DFT results

1. P-6m2 MoC(10-10) on I4/mcm Co2B(101): r²SCAN+rVV10 ideal work of separation (W_sep) 4.77 J m⁻², shortest interfacial contact distance 1.63 Å, V_CPD 0.980 eV
2. F-43m ScNiSb(110) on Pnnm InS(010): r²SCAN+rVV10 ideal work of separation (W_sep) 1.48 J m⁻², shortest interfacial contact distance 2.27 Å, interface dipole -1.34 eV